- monoclinic Ta₄Nb₅Pt₂ intermetallic (C2/m, #12): r²SCAN calculated SOC-corrected band gap 0.00 eV
- orthorhombic copper platinum tin sulfide CuPtSnS₄ (Imma, #74): HSE06 calculated SOC-corrected band gap 0.00 eV
- Y2Al3Sn4 (Cmce): r²SCAN calculated SOC-corrected band gap 0.00 eV
- orthorhombic FeNiAu intermetallic (Imm2, #44): r²SCAN calculated SOC-corrected band gap 0.00 eV